Simulation summary

Within r2SCAN+rVV10, the reaction GeH3Cl(g) → GeH3* + Cl* (dissociative adsorption; the two halves go to facing atoms of two dimer rows) at whichever two nearby dimer atoms give the lowest path (bare Ge and bare Ge) on clean (001) surface of germanium with 2×1 periodicity (slab model with a 2.56 nm² lateral cell) is found to have a length of the newly formed Ge-Ge bond in the product of 2.43 angstrom and a Cl-Ge internuclear distance across the new bond in the optimized product structure of 2.22 angstrom.